Compound & Case & Functional & Remark & Result \\
\hline
diffusion of subsurface F toward the Si/Ti-terminated Ti5Si3(0001) surface & 2 F adatoms per cell (4.2 per nm²), the least tightly bound one going from its lowest-energy absorbed state 2.15–4.3 Å deep to the lowest-energy one up to 2.15 Å deep, the rest staying on the surface & BEEF-vdW on rescaled rev-vdW-DF2 geometries & not checked against measurements & overall ΔE‡ (no ZPE correction) 2.21 eV \\
magnesium oxide & (B_Mg + Ga_Mg) complex, net charge 0 e & r2SCAN meta-GGA & such values missed their lab check & O 1s binding-energy shift from the defect-free crystal in the initial-state approximation (average of 2 atoms 1.4 Å from the defect center) 1.17 eV; initial-state chemical shift of the oxygen 1s binding energy for one atom 2.6 Å from the centre of the defect, referenced to the perfect lattice 0.38 eV; initial-state chemical shift of the oxygen 1s binding energy for one atom 2.7 Å from the centre of the defect, referenced to the perfect lattice -0.08 eV; initial-state ΔEB(O 1s), defective minus perfect crystal, for a single atom 2.8 Å from the defect centre (lower signed value of 2 site types there) -0.83 eV; initial-state O 1s core-level binding energy shift relative to the pristine crystal for an atom 2.8 Å from the defect center (higher value of 2 inequivalent site types at that distance) -0.71 eV; O 1s binding-energy shift from the defect-free crystal in the initial-state approximation (average of 2 atoms 3.3 Å from the defect center) 1.27 eV \\
Ta on Hf's site near the interface of amorphous HfO2 on amorphous SiO2 & 0.1 Å into the amorphous HfO2 from interface 2, at a site bonded to 7 O & HSE06 hybrid DFT & one site in one model; shallow levels aren't counted; includes a wider rearrangement of the stack & stable charge state at the VBM of amorphous HfO2 1 e; stable charge q with the Fermi energy at the amorphous HfO2 conduction-band edge -4 e \\
gallium arsenide & (Zn_Ga + V_As) complex, charge -1, spin 1/2, about Cs symmetry, nucleus: Ga with 4 As at 2.45 to 2.46 Å, 4.15 Å from the atom with the most spin & PBEsol on HSE06 geometries & this charge is never the stable one & net unpaired spin inside the atomic Voronoi polyhedron 0.025 electrons \\
gaseous As(OH)2 & name: dihydroxoarsenic & binary-encounter-Bethe (BEB) theory on G0W0 levels//ωB97X-D3(BJ) & not checked against measurements & electron energy at which the ionization cross section peaks 78 eV \\
(100)-oriented Si0.5Ge0.5 with every surface dimer passivated as Si–OH and Ge–H, on alternate sides of the dimer row & etch step (*Ge)2(*GeH)Si(OH) + HF(g) + HF(g) → (*Ge)(*GeH)SiF(OH) + *GeH + HF(g) (HF breaking the Si-Ge back bond, with a second HF as the proton's relay), at the silicon atom that originally has one 1.66 Å Si-O bond and 2.39, 2.39 and 2.46 Å Si-Ge bonds, losing the 2.39 Å bond, 1.22 nm² per cell & RPBE//r2SCAN+rVV10 & not checked against measurements; one random arrangement of the alloy & E_coads (both molecules before reaction, negative when bound) -0.66 eV; reaction energy from separated reactants to separated products -0.14 eV; ΔE_rxn (separated reactants → separated products, best site found) -0.36 eV; E(adsorbed products) − E(separated reactants) -0.15 eV \\
antipolar orthorhombic Hf0.5Zr0.5O2 (space group Pbca) in which aluminum substitutes for 6.25% of the cations and chlorine for 3.12% of the anions & no applied stress, one SQS realization with cell contents Hf15Zr15Al2O62Cl2 & r2SCAN meta-GGA & not checked against measurements & E − E_Pca2_1 12.5 meV per formula unit \\
aluminum nitride & (Sc_Al + Ti_Al) complex, charge -1, spin 1, about Cs symmetry, nucleus: Ti with 4 N at 2.03 to 2.22 Å, part of the defect and with the most spin & PBEsol on HSE06 geometries & not checked against measurements & CQ(⁴⁷Ti) 15.5 MHz \\
the reaction Sc(N(CH3)2)3(g) + SiHCl3(g) → ScSi(s) + 14/5 CH3NCH2(g) + 1/5 HCN(g) + 1/2 H2(g) + 1/5 CH4(g) + 3 HCl(g) & - & optB88-vdW//rev-vdW-DF2 & this method missed its lab check, putting depositions too far uphill & ΔE_elec of reaction 5.29 eV; free energy change of the reaction at 200 °C, 1 bar of each gas 1.69 eV; free energy change of the reaction at 300 °C, 1 bar of each gas 1.05 eV; free energy change of the reaction at 400 °C, 1 bar of each gas 0.40 eV \\
pre-reactive complex for the protonolysis reaction Ta(CH3)3Cl2 + HCOOH → Ta(HCOO)(CH3)2Cl2 + CH4 in the gas phase & total electron spin 0 & ωB97X-D3(BJ) & - & Ta–C separation for the bond that undergoes scission in the reaction 2.16 Å; Mayer bond order of the Ta–C bond broken in the reaction 1.10; H–O separation for the bond that undergoes scission in the reaction 0.99 Å; Mayer bond order of the H–O bond broken in the reaction 0.89; Ta–O distance (bond formed in the reaction) 2.48 Å; Ta-O MBO (bond formed on reaction) 0.22 \\
Zn2SnO4 (P4122) with 25% Si substitution for Sn (3.1×10²¹ cm⁻³) & periodic charge-neutral doping, pristine r2SCAN lattice constants, SOC not included & LAK on r2SCAN geometries & not checked against measurements & number of free carriers each dopant contributes to the host bands 0.00 \\
C adatom on Ir(100) & - & optB88-vdW//rev-vdW-DF2 & the same calculation in rev-vdW-DF2 missed its lab check & ΔEf [CH4(g)/H2(g) reference] 1.00 eV \\
amorphous InGaO_x (In/Ga = 3/1) & O atom (neighbours Ga at 1.98 Å (which has 4 O), In at 2.15 Å (5 O), In at 2.22 Å (5 O), In at 2.27 Å (5 O); 2.7 Å from the defect) at an O vacancy (charge 0; the missing O was bonded to 4 In; nearest metals In at 1.5 Å, In at 2.2 Å, In at 2.2 Å, In at 2.5 Å and In at 3.7 Å), smeared by 1 eV, energy axis anchored to the peak position measured for ZnO & r2SCAN with a full core hole & not checked against measurements; a learned potential made the glass & oxygen K-edge photoabsorption cross section at peak 1 of 2 0.83 Mb; σ_peak (O K-edge, 2nd of 2 peaks) 0.89 Mb \\
Ge(111), with one H on each top Ge atom & etch step (*Ge)GeCl3 + H(g) → *Ge• + GeHCl3(g) (H• breaking the last Ge-Ge back bond), 1.25 nm² cell & r2SCAN+rVV10 & this method missed its lab check on barriers; its electronic state is in doubt; semilocal DFT tends to lower or remove radicals' barriers & forward activation barrier starting from the adsorbed reactant 0.27 eV; ΔETS (relative to the separated reactants) 0.22 eV; reverse activation barrier relative to an intermediate 1.13 eV; highest overall barrier between any state and a later state, with the desorption step counted 0.32 eV \\
adsorbate-free Cu(111) & Pt atom (in C8H13Pt; bonded to 7 C, and to 3 Cu of the surface) of the adsorbed product of the step Pt(MeCp)Me3 → Pt(MeCp)Me2* + Me*, at a coverage of 1.14/nm² & r2SCAN ΔSCF on r2SCAN+rVV10 geometries & not checked against measurements; the product may have lower forms; less sure for a transition metal in a compound & core-level Pt 4f7/2 binding-energy shift (relative to Pt bonded to 8 C in gaseous Pt(MeCp)Me3, after adding the adsorbate-free surface's work function) -1.48 eV; initial-state part of the Pt 4f7/2 shift (relative to Pt bonded to 8 C in gaseous Pt(MeCp)Me3, after adding the adsorbate-free surface's work function) 1.20 eV; final-state (screening) part of the Pt 4f7/2 shift (relative to Pt bonded to 8 C in gaseous Pt(MeCp)Me3, after adding the adsorbate-free surface's work function) -2.68 eV \\
gallium nitride & (Al_Ga + B_Ga) complex, charge +1, Cs symmetry, local vibrational mode: the highest of 10 found about its light atoms & r2SCAN meta-GGA & further local modes may be missing & KE(defect B)/KE(mode) 0.67; fraction of the mode's kinetic energy on an N atom 1.53 Å from the defect's B (larger fraction of 2 such atoms) 0.14; kinetic energy distribution (KED) fraction for the more weakly contributing of 2 N atoms located 1.53 Å from the defect B 0.12; fraction of the mode's kinetic energy on one N atom 1.54 Å from the defect B atom 0.02; polar angle θ of the displacement relative to c (defect B) 90 degrees \\